[evGW0@r2SCAN] Cd3Hg3Zn2Se8 (space group #35), V_Se⁰ (next to 3 Hg and 1 Zn), 32-atom cell: calculated largest eigenvalue gap in the neighborhood of the Fermi level = 1.273 eV, calculated energy gap between occupied and unoccupied states = 1.273 eV
[r2SCAN+SOC] SrAg2Te2 (10-11) (space group #164), 3.5 Å film (remark: doubtful: it includes the strain energy of another functional's geometry): surface energy per unit area = 0.30 J/m2
[r2SCAN+SOC] Ge11SiC4 (space group #6), V_Ge⁰ (site 5 of 11), 48-atom cell, from the pure elements (remark: doubtful: it includes the strain energy of another functional's geometry): formation energy = 0.36 eV
[rev-vdW-DF2] HfZr3C4 (space group #166), N_C (next to 6 Zr), 1 in 16 (remark: doubtful: it includes the strain energy of another functional's geometry): substitution energy E_sub = -2.50 eV
[HSE06] Ru4RhNi (11-20) (space group #156), 6.7 Å film (remark: doubtful: it includes the strain energy of another functional's geometry): surface energy per unit area = 3.25 J/m2
[PBEsol] CaAu4Al8Si (space group #99), Ag_Au (site 4 of 4), 1 in 8 (remark: doubtful): density of states N(E) averaged over approximately EF ± 0.4 eV = 0.276 states/eV per atom
[HSE06] MgIrZn2 (space group #139): density of states N(E) averaged over approximately EF ± 0.2 eV = 0.290 states/eV per atom, ⟨vF⟩ = 8.458 10⁵ m/s
[PBEsol] Ag2CdSiS4 (space group #31), Sb_Cd, 1 in 4: substitution energy E_sub = 2.06 eV
[HSE06] HfSnS2 (space group #166), V_Hf⁰, 36-atom cell, from the pure elements (remark: doubtful: it includes the strain energy of another functional's geometry): formation energy = 3.21 eV
[PBEsol] SrVZnF6 (space group P312), (11-20) surface, 8.1 Å film: ionization potential = 3.41 eV
[PBEsol] cobalt aluminide (11-20) (space group #156), 6.7 Å film: surface energy per unit area = 1.86 J/m2
[LDA] Pd6NiIn5 (001) (space group #71), 19.4 Å film (remark: doubtful: it includes the strain energy of another functional's geometry): surface energy per unit area = 1.13 J/m2
[LDA] ScAlN2 (space group C2/m), P substituting for N (site 1 of 4), 1 in 16 (remark: doubtful: it includes the strain energy of another functional's geometry): substitution energy E_sub = 4.78 eV
[r²SCAN] Cs2LiCrBr6 (10-10) (space group #164), 19.3 Å film: surface energy per unit area = 0.12 J/m2
[N12] Ba4O3 (space group P-43m): Hill-averaged shear modulus GH = 10.37 GPa, VRH-averaged elastic modulus E = 28.27 GPa, C11 = 43.16 GPa, C12 = 29.93 GPa, C44 = 14.03 GPa, Hill-averaged Poisson ratio = 0.363
[PBEsol] Ca4PBr5 (space group #12) (remark: without LO-TO splitting): highest-frequency Γ mode without LO–TO splitting = 280 cm-1
[r²SCAN] Pd4In3 (space group #148), Pb_In, 1 in 12 (remark: doubtful): substitution energy E_sub = 0.88 eV
[HISS] CrPd3Cu3, (0001) slab, about 11 Å thick (on the ordered crystal's own axes), with V for the outermost Cr (remark: doubtful: the cells may be in different spin or electronic states, so their differences needn't come from the stated change): magnetic moment = 0.52 μB/atom
[r2SCAN+SOC] Sn4Ge3Si5 (space group #6), Si_i⁰, 24-atom cell: calculated energy gap between occupied and unoccupied states = 0.000 eV
[HSE12s] Zn3S2Se (space group Cmc21), (110) surface, 3.8 Å film: ionization potential = 6.95 eV
[SevenNet-l3i5 (machine-learned potential)] SnSi5 (space group #36), In_Si (site 2 of 5), 1 in 30: substitution energy E_sub = 0.50 eV
[mBEEF] Rh7Pt2 (0001) (space group #162), 13.2 Å film: WF = 5.18 eV
[r²SCAN] Zr2TaS6, neutral Zr vacancy in a sheet, 27-atom cell, from the pure elements: formation energy = 6.36 eV
[vdW-DF-cx] Rb3NaW2O8 (space group #164), Ta_W, 1 in 6 (remark: doubtful: it includes the strain energy of another functional's geometry): substitution energy E_sub = 1.10 eV